Formula & Space group & Case & Theory & Calculated band gap [eV] \\
\hline
Ba3Ga2Ge2 & Immm & (010) surface, 5.0 Å film & HSE06 hybrid DFT & 0.00 \\